Calculations on an YB12/α-Ga2O3(11-20) stack with DFT (r2SCAN) yield an interface energy of -1.06 J/m².

With DFT (r2SCAN), we obtain for a Zr2Cu/β-Ga2O3(100) stack an interface energy of -4.76 J/m².

With DFT (r2SCAN), we obtain for a Hf2Si/BAs(001) stack an interface energy of 1.00 J/m².

Calculations on a Dy/AlAs(110) stack with DFT (r2SCAN) yield an interface energy of -3.20 J/m².